an α-In2Se3-type monolayer of In2S3 (at +2% biaxial strain, relaxed from a polar start, fourfold metal below and sixfold above) was studied in r²SCAN+rVV10 (remark: not checked against measurements), where its lattice constant a equals 3.947 Å, its geometric thickness (between the outermost planes of atomic centers) equals 6.26 Å, its height of the middle anion above the metals' mean equals 0.390 Å, its OOP 2D polarization (positive when pointing up) equals -14.15 pC/m, its electrostatic potential offset of the upper vacuum from the lower vacuum equals -1.598 V and its mean in-plane 2D stress (positive if tensile) equals 2.24 N/m.
Within optB86b-vdW, 4-layer WS2 with AbA BcB CaC BcB stacking (sites lettered from the bottom, anions in capitals) (remark: not checked against measurements) is found to have a lattice constant a (taken from the isolated layer and kept fixed) of 3.168 Å, an E_b per interface of 25.06 meV/Å², a change in electrostatic potential from the bottom vacuum to the top vacuum of -57.9 mV and an OOP 2D polarization (positive when pointing up) of -0.513 pC/m.
a parallel bilayer of SnS2 sliding from AbC AbC to AbC BcA stacking (sites lettered from the bottom, anions in capitals) was studied in r²SCAN+rVV10, where its lattice constant a (taken from the isolated layer and kept fixed) equals 3.655 Å.
Within GGA-PBEsol, single-layer Ga2S3 with an α-In2Se3-type structure (at -2% biaxial strain, relaxed from a polar start, fourfold metal below and sixfold above) (remark: not checked against measurements) is found to have a lattice constant a of 3.515 Å, a geometric thickness (between the outermost planes of atomic centers) of 5.99 Å, a height of the middle anion above the metals' mean of 0.327 Å, an OOP 2D polarization (positive when pointing up) of -13.47 pC/m, an electrostatic potential offset of the upper vacuum from the lower vacuum of -1.521 V and a mean in-plane 2D stress (positive if tensile) of -3.22 N/m.
Within DFT-LDA, a 4-layer stack of BN in Ab Ca Ab Bc stacking (sites lettered from the bottom, anions in capitals) (remark: not checked against measurements) is found to have a lattice constant a (taken from the isolated layer and kept fixed) of 2.489 Å, a change in electrostatic potential from the bottom vacuum to the top vacuum of 147.3 mV and an OOP 2D polarization (positive when pointing up) of 1.304 pC/m.
Within optB86b-vdW, an antiparallel bilayer of PtS2 sliding from AbC AcB to AbC BaC stacking (at +2% biaxial strain, sites lettered from the bottom, anions in capitals) (remark: not checked against measurements) is found to have a lattice constant (fixed at the monolayer value under this strain) of 3.615 Å, a change in the vacuum-to-vacuum electric potential difference, top minus bottom of -205.9 mV, a switchable 2D polarization (half the absolute change in out-of-plane dipole moment per unit area) of 0.911 pC/m, a 2D elastic stiffness c11 (single layer) of 82.2 N/m and a 2D elastic stiffness c12 (single layer) of 18.6 N/m.
Within DFT-LDA, a stack of MoS2, WS2 and WS2 (bottom to top) in AbA CaC BcB stacking (sites lettered from the bottom, anions in capitals, strained to a common lattice) (remark: not checked against measurements) is found to have a lattice constant a of 3.127 Å, a change in electrostatic potential from the bottom vacuum to the top vacuum of 202.9 mV and an OOP 2D polarization (positive when pointing up) of 1.797 pC/m.
Within DFT-LDA, 5L-MoS2 in the AbA BcB AbA BaB AcA configuration (sites lettered from the bottom, anions in capitals) (remark: not checked against measurements) is found to have a lattice constant a (taken from the isolated layer and kept fixed) of 3.120 Å, a change in electrostatic potential from the bottom vacuum to the top vacuum of -84.4 mV and an OOP 2D polarization (positive when pointing up) of -0.747 pC/m.